DFT results

Formula, Symmetry, System, Theory, Result
ZnIn₂SnP₄, "P4̄2m, tetragonal", temperature: 300, Boltzmann equation in the hybrid HSE06, "direction-averaged lattice thermal conductivity κ_lat at room temperature from the HSE06 phonon BTE 44.21 W/(m K); phonon thermal conductivity κ_ph in the direction where it is lowest, from the Boltzmann equation with HSE06 at room temperature 44.05 W/(m K); max-to-min anisotropy ratio of the phonon thermal conductivity at room temperature from HSE06 BTE calculations 1.01; mean phonon Γ/ω (HSE06, 300 K) 0.4 %; fractional contribution of the wave-like channel to κ_ph at room temperature (BTE, HSE06 force constants) 0.11 %"
Na4NiPtO4, Pmmm, temperature: 300, Boltzmann equation in the hybrid HSE06, "direction-averaged lattice thermal conductivity κ_lat at room temperature from the HSE06 phonon BTE 15.92 W/(m K); lowest principal lattice thermal conductivity κ_lat at room temperature with the HSE06 hybrid functional 3.93 W/(m K); maximum-to-minimum directional phonon thermal conductivity ratio at room temperature from HSE06 9.2; mean phonon Γ/ω (HSE06, 300 K) 1.6 %; fractional contribution of the wave-like channel to κ_ph at room temperature (BTE, HSE06 force constants) 1.92 %"
LiBO₂, "Pna2₁, orthorhombic", temperature: 300, Boltzmann equation in the hybrid HSE06, "direction-averaged lattice thermal conductivity κ_lat at room temperature from the HSE06 phonon BTE 37.02 W/(m K); phonon thermal conductivity κ_ph in the direction where it is lowest, from the Boltzmann equation with HSE06 at room temperature 33.31 W/(m K); max-to-min anisotropy ratio of the phonon thermal conductivity at room temperature from HSE06 BTE calculations 1.17; phonon ⟨Γ/ω⟩ at room temperature (HSE06, BTE) 0.60 %; fractional contribution of the wave-like channel to κ_ph at room temperature (BTE, HSE06 force constants) 1.00 %"
BeB₂O₄, "R3̄, rhombohedral", "temperature: 300, grain: 20", Boltzmann equation in the hybrid HSE06, "direction-averaged lattice thermal conductivity κ_lat at room temperature from the HSE06 phonon BTE 103.19 W/(m K); phonon thermal conductivity κ_ph in the direction where it is lowest, from the Boltzmann equation with HSE06 at room temperature 87.06 W/(m K); max-to-min anisotropy ratio of the phonon thermal conductivity at room temperature from HSE06 BTE calculations 1.56; phonon ⟨Γ/ω⟩ at room temperature (HSE06, BTE) 0.21 %; fractional contribution of the wave-like channel to κ_ph at room temperature (BTE, HSE06 force constants) 1.04 %; directionally averaged HSE06 κ_L at room temperature with 20 nm grains 14.3 W/(m K)"